{"formula": "Al₂MgGeN₄", "sg": "I-42m, #121", "case": "temperature: 300, mass of: Mg, mass: 65.4", "xc": "Boltzmann equation in r2SCAN, with Mg's mass set to 65.4", "share of the lattice thermal conductivity that is tunnelling between modes at 300 K by the Boltzmann equation in r2SCAN, with one element's mass changed [%]": 0.00, "share of the heat-carrying phonons' scattering that is by four-phonon collisions at 300 K by the Boltzmann equation in r2SCAN, with one element's mass changed [%]": 2.0, "free path beyond which half of the heat is carried at 300 K by the Boltzmann equation in r2SCAN, with one element's mass changed [nm]": 268.4, "lattice thermal conductivity along a at 300 K by the Boltzmann equation in r2SCAN, with one element's mass changed [W/(m K)]": 85.52, "lattice thermal conductivity along b at 300 K by the Boltzmann equation in r2SCAN, with one element's mass changed [W/(m K)]": 85.52, "lattice thermal conductivity along c at 300 K by the Boltzmann equation in r2SCAN, with one element's mass changed [W/(m K)]": 74.07}
{"formula": "chalcopyrite AlLiTe₂", "case": "temperature: 300, mass of: Li, mass: 107.9", "xc": "Boltzmann equation in r2SCAN, with Li's mass set to 107.9", "share of the lattice thermal conductivity that is tunnelling between modes at 300 K by the Boltzmann equation in r2SCAN, with one element's mass changed [%]": 2.66, "share of the heat-carrying phonons' scattering that is by four-phonon collisions at 300 K by the Boltzmann equation in r2SCAN, with one element's mass changed [%]": 12.6, "free path beyond which half of the heat is carried at 300 K by the Boltzmann equation in r2SCAN, with one element's mass changed [nm]": 113.9, "lattice thermal conductivity along a at 300 K by the Boltzmann equation in r2SCAN, with one element's mass changed [W/(m K)]": 2.66, "lattice thermal conductivity along b at 300 K by the Boltzmann equation in r2SCAN, with one element's mass changed [W/(m K)]": 2.66, "lattice thermal conductivity along c at 300 K by the Boltzmann equation in r2SCAN, with one element's mass changed [W/(m K)]": 3.02}